Calculated properties

| formula | space group | case | functional | remark | result | expt. |
|---|---|---|---|---|---|---|
| PNF2 | Cmc2_1 | oxygen-for-nitrogen substitution (O_N) | r2SCAN+rVV10 with HSE06 band edges | further charges may be stable | zero-phonon line (ZPL) for electron capture at q = 0 3.88 eV; relaxation energy E_rel (electron capture, initial charge 0) 2.25 eV; avg. phonon energy (e⁻ capture at q = 0) 77 meV; classical electron capture barrier for charge state 0 0.29 eV; free-to-bound emission peak (radiative electron capture, initial q = 0) 1.63 eV; free-to-bound emission linewidth at room temperature (electron capture in charge state 0) 1.03 eV | - |
| Cr2S3 | P-31c | (10-10) facet, outermost layer Cr3S4, subsurface Cr2S4, from the bulk band edges | r2SCAN | - | electron affinity χ 5.36 eV | - |
| ordered zinc-blende InGaAs2 | - | diffusion of interstitial helium, neutral | HSE06 | - | migration energy for two-dimensional diffusion in the (0 0 1) plane 0.47 eV | - |
| CuTiPSe5 | P-1 | titanium-site vacancy (V_Ti), 2i site at (0.23, 0.5, 0.5) | r2SCAN+rVV10 with HSE06 band edges | further charges may be stable | trap level E_t − E_v (1+/0) 0.26 eV; donor ionization energy (1+/0) 0.67 eV; trap level E_t − E_v (0/2−) 0.58 eV; trap depth E_c − E_t (0/2−) 0.35 eV; trap level E_t − E_v (2−/3−) 0.93 eV; trap depth E_c − E_t (2−/3−) 0.00 eV | - |
| 4H-SiC | - | carbon-site vacancy (V_C), Wyckoff site 2a, x = 0, y = 0, z = 0.19 | r2SCAN with HSE06 band edges | - | zero-phonon line (ZPL) for hole capture at q = +1 1.68 eV; Franck–Condon relaxation energy on hole trapping by the +1 charge state 0.65 eV; average phonon energy for hole capture in charge state +1 58 meV; lower-bound Huang-Rhys factor for capture of a hole by the defect with charge +1 11.3; classical barrier for nonradiative hole capture in charge state +1 0.41 eV; PL band maximum ħω_max for radiative capture of a VBM hole in charge state +1 1.03 eV | - |
| rhombohedral CoZrF6 | R-3 | (01-12) facet, outermost layer half a plane of F, subsurface 2 F and CoZr | r2SCAN+U | - | depth of empty surface states below the conduction band minimum 0.31 eV; direction-averaged surface stress (tensile positive) 0.1 N/m | - |
| ZnGa2O4 | Imma | (001) facet, outermost layer half a plane of Ga2O4, subsurface Ga, from the bulk band edges | HSE06 | - | electron affinity χ 6.13 eV | - |
| BiSn2S4 | R-3m | - | r2SCAN+rVV10 | - | exfoliation energy 22.2 meV/Å²; per-atom exfoliation energy 43 meV atom⁻¹; exfoliation energy E_exf referenced to a more stable stacking sequence 23.1 meV/Å²; Fermi-level DOS of the isolated layer 0.77 per eV per atom; monolayer WF 5.71 eV | - |
| MgHgZn2Se4 | I-42m | (102) facet, outermost layer MgHgZn2Se4, subsurface MgHgZn2Se4, from the bulk band edges | HSE06 | - | electron affinity χ 4.29 eV | - |
| SrS2 | I4/mcm | (100) facet, outermost layer S, subsurface Sr, from the bulk band edges | r2SCAN | - | electron affinity χ 2.88 eV | - |
| HoB12 | Fm-3m | (110) surface, ending in 5 B over 5 B | r2SCAN | - | vacuum work function 5.26 eV | HoB12 (phase not stated): work function 4.43 eV (compact sample, effective value at 1900 K, thermionic emission) |
| Gd6MoO12 | R-3 | (21-34) facet, outermost layer GdO2, subsurface Gd4MoO8, from the bulk band edges | HSE06 | - | ionisation energy 6.10 eV | - |
| NbO2 | C2/m | (20-1) facet, outermost layer NbO, subsurface O | r2SCAN | - | direction-averaged surface stress (tensile positive) -0.8 N/m | - |
| Sr4Ti4O11 | Amm2 | - | r2SCAN | - | closest Ti–O contact distance 1.89 Å; closest Sr–O contact distance 2.66 Å | - |
| V5MoFe2 | I4/mmm | (001) facet, outermost layer VMoFe2, subsurface 4 V and, on the other side, outermost layer 4 V, subsurface VMoFe2 | r2SCAN | - | γ_avg 2.78 J m⁻²; half the trace of the mean surface stress tensor (tensile positive) 1.1 N/m | - |
| LaZnPO | P4/nmm | antisite oxygen on the phosphorus sublattice (O_P) | r2SCAN with HSE06 band edges | - | luminescence band width at room temperature for capture of a hole by the defect with charge -1 0.36 eV | - |